Calculated properties

vacancy-compensated Al-doped HfO₂ (monoclinic, P21/c) with 6.25% Al on cation sites and 1.56% vacancies on O sites (zero external stress, random alloy modelled by one Hf₃₀Al₂O₆₃ SQS) was studied in GGA-PBEsol, where its mean static relative permittivity at constant strain equals 17.8, its smallest principal value of εr^S (static) equals 15.0, its median principal value of the static relative permittivity tensor, constant strain equals 18.4 and its maximum principal value of the clamped static dielectric tensor (constant strain) equals 20.2.
vacancy-compensated Ca-doped Hf₀.₅Zr₀.₅O₂ (monoclinic, P21/c) with 6.25% Ca on cation sites and 3.12% vacancies on O sites (zero external stress, random alloy modelled by one Hf₁₅Zr₁₅Ca₂O₆₂ SQS) was studied in HSE, where its mean static relative permittivity at constant strain equals 17.8, its smallest principal value of εr^S (static) equals 15.3, its median principal value of the static relative permittivity tensor, constant strain equals 18.6 and its maximum principal value of the clamped static dielectric tensor (constant strain) equals 19.5.
Sr-doped tetragonal (P42/nmc) Hf₀.₅Zr₀.₅O₂ with Sr on 6.25% of cation sites and compensating vacancies on 3.12% of O sites (zero external stress, random alloy modelled by one Hf₁₅Zr₁₅Sr₂O₆₂ SQS) was studied in HSE (remark: the same calculation in r2SCAN+rVV10 missed its lab check; the tetragonal cell is distorted, and is tetragonal only on average), where its mean static relative permittivity at constant strain equals 31.2, its smallest principal value of εr^S (static) equals 26.9, its median principal value of the static relative permittivity tensor, constant strain equals 30.2 and its maximum principal value of the clamped static dielectric tensor (constant strain) equals 36.6.
Within r²SCAN, vacancy-compensated Sr-doped Hf₀.₅Zr₀.₅O₂ (monoclinic, P21/c) with 6.25% Sr on cation sites and 3.12% vacancies on O sites (Hf₁₅Zr₁₅Sr₂O₆₂ SQS supercell, one configuration, matched to the polar phase's (001) plane at -2% biaxial strain, own lowest-energy orientation) (remark: not checked against measurements) is found to have a mean static relative permittivity at constant strain of 18.3, an out-of-plane static dielectric constant (constant strain, long axis parallel to the film normal, twofold axis perpendicular to it) of 16.0, a tr(ε∞)/3 of 4.63, a smallest principal value of εr^S (static) of 15.5, a median principal value of the static relative permittivity tensor, constant strain of 19.3 and a maximum principal value of the clamped static dielectric tensor (constant strain) of 20.1.
Within r²SCAN+rVV10, monoclinic (P21/c) ZrO2 with B on 6.25% of the cation sites and compensating vacancies on 1.56% of the O sites (stress-free, one quasi-random Zr30B2O63 cell) is found to have a mean static relative permittivity at constant strain of 18.5, a smallest principal value of εr^S (static) of 16.1, a median principal value of the static relative permittivity tensor, constant strain of 19.2 and a maximum principal value of the clamped static dielectric tensor (constant strain) of 20.3.
polar orthorhombic (Pca21) ZrO2 with Mg on 3.12% of the cation sites and compensating vacancies on 1.56% of the O sites ((111) film at +1% biaxial strain, one quasi-random Zr31MgO63 cell) was studied in r²SCAN+rVV10 (remark: not checked against measurements), where its mean static relative permittivity at constant strain equals 26.1, its film k value (static, out-of-plane, fixed strain) equals 25.9, its tr(ε∞)/3 equals 4.97, its clamped static relative permittivity along a (long axis) equals 21.6, its static dielectric tensor component ε22 at constant strain equals 27.8 and its εcc(0) at fixed strain, c being the polar axis equals 28.9.
perovskite BaTiO3 with 1 Y for Ti and 1 Nb for Ti in 8 formula units (lowest arrangement found, stress-free, space group Cm, pseudocubic axes a ≤ b ≤ c, single domain at 0 K and fixed strain) was studied in GGA-PBEsol (remark: the same calculation in r2SCAN+rVV10 missed its lab check; the cell is polar, so this may be a frozen ferroelectric's response), where its average total (electronic + ionic) dielectric constant equals 41.7, its static dielectric constant along a equals 48.4, its static relative permittivity along the b axis equals 48.4 and its zero-frequency relative permittivity for E ∥ c equals 28.1.
Within HSE, vacancy-compensated La-doped ZrO₂ (monoclinic, P21/c) with 12.5% La on cation sites and 3.12% vacancies on O sites (zero external stress, random alloy modelled by one Zr₂₈La₄O₆₂ SQS) is found to have a mean static relative permittivity at constant strain of 20.8, a smallest principal value of εr^S (static) of 18.1, a median principal value of the static relative permittivity tensor, constant strain of 21.2 and a maximum principal value of the clamped static dielectric tensor (constant strain) of 23.0.
Within r²SCAN, vacancy-compensated La-doped ZrO₂ (monoclinic, P21/c) with 12.5% La on cation sites and 3.12% vacancies on O sites (Zr₂₈La₄O₆₂ SQS supercell, one configuration, matched to the polar phase's (111) plane at +2% biaxial strain, own lowest-energy orientation) (remark: not checked against measurements) is found to have a mean static relative permittivity at constant strain of 23.2, a clamped static out-of-plane κ for a long axis about 55° and a 2-fold axis about 55° to the film normal, the normal lying in the obtuse angle of 23.2, a tr(ε∞)/3 of 4.86, a smallest principal value of εr^S (static) of 20.4, a median principal value of the static relative permittivity tensor, constant strain of 23.4 and a maximum principal value of the clamped static dielectric tensor (constant strain) of 25.7.
Within r²SCAN+rVV10, tetragonal (P42/nmc) HfO2 with In on 12.5% of the cation sites and Ta on 12.5% of the cation sites (stress-free, one quasi-random Hf24In4Ta4O64 cell) (remark: this method missed its lab check; the tetragonal cell is distorted, and is tetragonal only on average) is found to have a mean static relative permittivity at constant strain of 54.9, a smallest principal value of εr^S (static) of 17.3, a median principal value of the static relative permittivity tensor, constant strain of 45.1 and a maximum principal value of the clamped static dielectric tensor (constant strain) of 102.2.
Within r²SCAN+rVV10, vacancy-compensated B-doped ZrO₂ (monoclinic, P21/c) with 12.5% B on cation sites and 3.12% vacancies on O sites (zero external stress, random alloy modelled by one Zr₂₈B₄O₆₂ SQS) is found to have a mean static relative permittivity at constant strain of 17.4, a smallest principal value of εr^S (static) of 15.2, a median principal value of the static relative permittivity tensor, constant strain of 17.9 and a maximum principal value of the clamped static dielectric tensor (constant strain) of 19.0.
an anatase TiO₂ supercell of 8 formula units with 1 Sc and 1 Sb substituting for Ti (energetically preferred among the configurations studied, no residual stress, space group No. 8 (Cm), a ≤ b (ideal anatase host axes), monodomain at 0 K with strain held fixed) was studied in r²SCAN+rVV10 with PBEsol's Born charges and ε∞ (remark: this method missed its lab check; a very soft mode makes the permittivity uncertain along one axis; functionals disagree over twofold along one direction; the cell is polar, so this may be a frozen ferroelectric's response), where its average total (electronic + ionic) dielectric constant equals 74.2, its static dielectric constant along a equals 137, its static relative permittivity along the b axis equals 64.0 and its zero-frequency relative permittivity for E ∥ c equals 21.3.
Within DFT-LDA, anatase TiO2 with 1 S for O in 8 formula units (stress-free, space group Cm, the ideal anatase cell's axes a ≤ b, single domain at 0 K and fixed strain) (remark: the same calculation in r2SCAN+rVV10 missed its lab check; a very soft mode makes the permittivity uncertain along one axis; functionals give different space groups; the cell is polar, so this may be a frozen ferroelectric's response) is found to have an average total (electronic + ionic) dielectric constant of 82.1, a static dielectric constant along a of 39.7, a static relative permittivity along the b axis of 178 and a zero-frequency relative permittivity for E ∥ c of 28.1.
a SrTiO₃/BaTiO₃ superlattice (perovskite structure, (110) orientation) (1 and 1 cation planes in turn, stress-free, space group Pm, pseudocubic axes a ≤ b, single domain at 0 K and fixed strain) was studied in GGA-PBEsol (remark: the same calculation in r2SCAN+rVV10 missed its lab check; the cell is polar, so this may be a frozen ferroelectric's response; omits the quantum motion that keeps real SrTiO3 non-polar), where its average total (electronic + ionic) dielectric constant equals 149, its static εr normal to the layers equals 66.4, its static dielectric constant along a equals 87.3, its static relative permittivity along the b axis equals 87.3 and its zero-frequency relative permittivity for E ∥ c equals 273.
Within HSE, monoclinic (P21/c) HfO2 with Lu on 12.5% of the cation sites and Nb on 12.5% of the cation sites (stress-free, one quasi-random Hf24Lu4Nb4O64 cell) is found to have a mean static relative permittivity at constant strain of 18.6, a smallest principal value of εr^S (static) of 15.3, a median principal value of the static relative permittivity tensor, constant strain of 19.2 and a maximum principal value of the clamped static dielectric tensor (constant strain) of 21.4.
vacancy-compensated Nd-doped Hf₀.₅Zr₀.₅O₂ (monoclinic, P21/c) with 18.8% Nd on cation sites and 4.69% vacancies on O sites (zero external stress, random alloy modelled by one Hf₁₃Zr₁₃Nd₆O₆₁ SQS) was studied in HSE (remark: a more distorted form of the stress-free monoclinic phase is lower), where its mean static relative permittivity at constant strain equals 18.5, its smallest principal value of εr^S (static) equals 16.4, its median principal value of the static relative permittivity tensor, constant strain equals 19.1 and its maximum principal value of the clamped static dielectric tensor (constant strain) equals 20.1.
Within r²SCAN+rVV10, Ti-doped polar orthorhombic ZrO₂ (Pca2₁) with Ti on 18.8% of cation sites (zero external stress, random alloy modelled by one Zr₂₆Ti₆O₆₄ SQS) is found to have a mean static relative permittivity at constant strain of 34.8, a clamped static relative permittivity along a (long axis) of 25.0, a static dielectric tensor component ε22 at constant strain of 38.9 and an εcc(0) at fixed strain, c being the polar axis of 40.5.
Within r²SCAN+rVV10 with PBEsol's Born charges and ε∞, anatase TiO2 with 1 Al for Ti and 1 interstitial Li in 16 formula units (lowest arrangement found, stress-free, space group C2, the ideal anatase cell's axes a ≤ b, single domain at 0 K and fixed strain) (remark: this method missed its lab check) is found to have an average total (electronic + ionic) dielectric constant of 45.5, a static dielectric constant along a of 54.2, a static relative permittivity along the b axis of 54.2 and a zero-frequency relative permittivity for E ∥ c of 28.1.
Hf₀.₅Zr₀.₅O₂:Zn (Pca2₁, 3.12% cation-site substitution, 1.56% of O sites vacant for charge balance) (zero external stress, random alloy modelled by one Zr₁₆Hf₁₅ZnO₆₃ SQS) was studied in HSE, where its mean static relative permittivity at constant strain equals 22.8, its clamped static relative permittivity along a (long axis) equals 19.6, its static dielectric tensor component ε22 at constant strain equals 24.2 and its εcc(0) at fixed strain, c being the polar axis equals 24.5.
Within r²SCAN+rVV10, Lu-doped tetragonal (P42/nmc) ZrO₂ with Lu on 6.25% of cation sites and compensating vacancies on 1.56% of O sites (Zr₃₀Lu₂O₆₃ SQS supercell, one configuration, matched to the polar phase's (111) plane at 0% biaxial strain, own lowest-energy orientation) (remark: this method missed its lab check) is found to have a mean static relative permittivity at constant strain of 40.8, a static permittivity normal to the film at fixed strain, with its fourfold axis at about 55° to the film's normal of 39.6, a smallest principal value of εr^S (static) of 20.2, a median principal value of the static relative permittivity tensor, constant strain of 50.7 and a maximum principal value of the clamped static dielectric tensor (constant strain) of 51.4.
Within GGA-PBEsol, Ba-doped tetragonal (P42/nmc) Hf₀.₅Zr₀.₅O₂ with Ba on 3.12% of cation sites and compensating vacancies on 1.56% of O sites (Zr₁₆Hf₁₅BaO₆₃ SQS supercell, one configuration, matched to the polar phase's (111) plane at +1% biaxial strain, own lowest-energy orientation) (remark: the same calculation in r2SCAN+rVV10 missed its lab check; the tetragonal cell is distorted, and is tetragonal only on average) is found to have a mean static relative permittivity at constant strain of 37.0, a static permittivity normal to the film at fixed strain, with its fourfold axis at about 55° to the film's normal of 36.7, a smallest principal value of εr^S (static) of 29.1, a median principal value of the static relative permittivity tensor, constant strain of 32.1 and a maximum principal value of the clamped static dielectric tensor (constant strain) of 49.8.
Within r²SCAN, ZrO₂:Nd (Pca2₁, 12.5% cation-site substitution, 3.12% of O sites vacant for charge balance) (zero external stress, random alloy modelled by one Zr₂₈Nd₄O₆₂ SQS) (remark: the polar phase is strongly distorted) is found to have a mean static relative permittivity at constant strain of 31.0, a clamped static relative permittivity along a (long axis) of 23.5, a static dielectric tensor component ε22 at constant strain of 31.9 and an εcc(0) at fixed strain, c being the polar axis of 37.5.
Within DFT-LDA, Si-doped monoclinic HfO₂ (P21/c) with 6.25% of cation sites doped and uncompensated O vacancies on 1.56% of O sites (zero external stress, random alloy modelled by one Hf₃₀Si₂O₆₃ SQS) (remark: not checked against measurements) is found to have a mean static relative permittivity at constant strain of 17.7, a tr(ε∞)/3 of 5.00, a smallest principal value of εr^S (static) of 15.1, a median principal value of the static relative permittivity tensor, constant strain of 18.0 and a maximum principal value of the clamped static dielectric tensor (constant strain) of 20.0.
a rutile TiO₂/SiO₂ (101) superlattice (1 and 1 cation planes in turn, stress-free, space group P21, the ideal rutile cell's axes, single domain at 0 K and fixed strain) was studied in r²SCAN+rVV10 with PBEsol's Born charges and ε∞ (remark: this method missed its lab check; the cell is polar, so this may be a frozen ferroelectric's response; undoped rutile TiO2 comes out much too soft), where its average total (electronic + ionic) dielectric constant equals 76.2, its static εr normal to the layers equals 44.6, its static dielectric constant along a equals 90.5, its static relative permittivity along the b axis equals 106 and its zero-frequency relative permittivity for E ∥ c equals 32.2.
Sc-doped tetragonal (P42/nmc) HfO₂ with Sc on 6.25% of cation sites and compensating vacancies on 1.56% of O sites (Hf₃₀Sc₂O₆₃ SQS supercell, one configuration, matched to the polar phase's (001) plane at 0% biaxial strain, own lowest-energy orientation) was studied in GGA-PBEsol (remark: the same calculation in r2SCAN+rVV10 missed its lab check; the tetragonal cell is distorted, and is tetragonal only on average), where its mean static relative permittivity at constant strain equals 28.8, its clamped out-of-plane static dielectric constant with the c axis lying in the film plane equals 33.5, its smallest principal value of εr^S (static) equals 20.1, its median principal value of the static relative permittivity tensor, constant strain equals 32.5 and its maximum principal value of the clamped static dielectric tensor (constant strain) equals 33.7.
Al-substituted rutile TiO₂ (8-f.u. supercell, 2 Al_Ti, 1 oxygen vacancy) (lowest-energy config. found, (110) film, 0% biaxial strain, SG Cm, ideal rutile axes a ≤ b, single-domain, 0 K, const. strain) was studied in GGA-PBEsol (remark: the same calculation in r2SCAN+rVV10 missed its lab check; undoped rutile TiO2 comes out much too soft), where its average total (electronic + ionic) dielectric constant equals 45.4, its static k value in the film thickness direction equals 28.8, its static dielectric constant along a equals 29.2, its static relative permittivity along the b axis equals 29.2 and its zero-frequency relative permittivity for E ∥ c equals 77.8.
Within r²SCAN, vacancy-compensated Ca-doped HfO₂ (monoclinic, P21/c) with 3.12% Ca on cation sites and 1.56% vacancies on O sites (Hf₃₁CaO₆₃ SQS supercell, one configuration, matched to the polar phase's (111) plane at +2% biaxial strain, own lowest-energy orientation) (remark: not checked against measurements) is found to have a mean static relative permittivity at constant strain of 18.5, a clamped static out-of-plane κ for a long axis about 55° and a 2-fold axis about 55° to the film normal, the normal lying in the obtuse angle of 19.6, a tr(ε∞)/3 of 4.62, a smallest principal value of εr^S (static) of 15.4, a median principal value of the static relative permittivity tensor, constant strain of 19.8 and a maximum principal value of the clamped static dielectric tensor (constant strain) of 20.2.
a (110) superlattice of rutile TiO2 and ZrO2 (1 and 3 cation planes in turn, stress-free, space group Pm, the ideal rutile cell's axes a ≤ b, single domain at 0 K and fixed strain) was studied in r²SCAN+rVV10 with PBEsol's Born charges and ε∞ (remark: this method missed its lab check; the cell is polar, so this may be a frozen ferroelectric's response; undoped rutile TiO2 comes out much too soft), where its average total (electronic + ionic) dielectric constant equals 35.6, its static εr normal to the layers equals 39.4, its static dielectric constant along a equals 37.2, its static relative permittivity along the b axis equals 37.2 and its zero-frequency relative permittivity for E ∥ c equals 32.4.
Within r²SCAN+rVV10, m-HfO₂ (P21/c) with Zr on 25% of cation sites, layered dopant ordering in contiguous cation planes normal to the polar-phase c axis (unstrained Hf₂₄Zr₈O₆₄ supercell) is found to have a mean static relative permittivity at constant strain of 17.9, a smallest principal value of εr^S (static) of 14.6, a median principal value of the static relative permittivity tensor, constant strain of 18.6 and a maximum principal value of the clamped static dielectric tensor (constant strain) of 20.4.
tetragonal HfO₂ in P42/nmc with Sn at 3.12% of the cation sites and uncompensated O vacancies at 3.12% of the O sites (zero external stress, random alloy modelled by one Hf₃₁SnO₆₂ SQS) was studied in GGA-PBEsol (remark: the same calculation in r2SCAN+rVV10 missed its lab check; the tetragonal cell is distorted, and is tetragonal only on average; the cell is held, and may deform if free; linear only in small fields; functionals disagree widely; the atoms moved further after the cell was relaxed, which leaves some stress), where its mean static relative permittivity at constant strain equals 30.0, its smallest principal value of εr^S (static) equals 20.1, its median principal value of the static relative permittivity tensor, constant strain equals 33.9 and its maximum principal value of the clamped static dielectric tensor (constant strain) equals 36.0.
Within r²SCAN+rVV10, t-phase Hf₀.₅Zr₀.₅O₂ (space group P42/nmc) (Hf₁₆Zr₁₆O₆₄ SQS supercell, one configuration, matched to the polar phase's (011) plane at +1% biaxial strain, own lowest-energy orientation) (remark: this method missed its lab check; linear only in small fields; functionals disagree widely) is found to have a mean static relative permittivity at constant strain of 164.6, a clamped out-of-plane static dielectric constant with the c axis lying in the film plane of 66.3, a smallest principal value of εr^S (static) of 17.4, a median principal value of the static relative permittivity tensor, constant strain of 66.3 and a maximum principal value of the clamped static dielectric tensor (constant strain) of 410.0.
Within DFT-LDA, tetragonal (P42/nmc) ZrO2 with Ba on 6.25% of the cation sites and compensating vacancies on 3.12% of the O sites (clamped to the polar phase's (111) plane at +2% biaxial strain, in its own lowest orientation, one quasi-random Zr30Ba2O62 cell) (remark: the same calculation in r2SCAN+rVV10 missed its lab check; the tetragonal cell is distorted, and is tetragonal only on average) is found to have a mean static relative permittivity at constant strain of 41.3, a static permittivity normal to the film at fixed strain, with its fourfold axis at about 55° to the film's normal of 27.6, a smallest principal value of εr^S (static) of 25.8, a median principal value of the static relative permittivity tensor, constant strain of 33.7 and a maximum principal value of the clamped static dielectric tensor (constant strain) of 64.4.